At the r²SCAN+rVV10 level, Ge3SeS2 [P2_1/m, monoclinic] shows an electron effective mass of 0.22 m_e.
According to r2SCAN meta-GGA, Mg2AuAl [P63/mmc] has a mean Bader basin volume (Mg) of 6.7 Å³, a mean Bader basin volume (Au) of 47.1 Å³ and a mean Bader basin volume (Al) of 13.7 Å³.
According to HSE06 hybrid DFT, YbTc2O8 [P-3m1] has a computed band gap of 0.71 eV.
At the r²SCAN+rVV10 level, LuCmTe3 [Cmcm, orthorhombic] shows a mean Bader basin volume (Lu) of 15.6 Å³, a mean Bader basin volume (Cm) of 22.1 Å³ and a mean Bader basin volume (Te) of 39.7 Å³.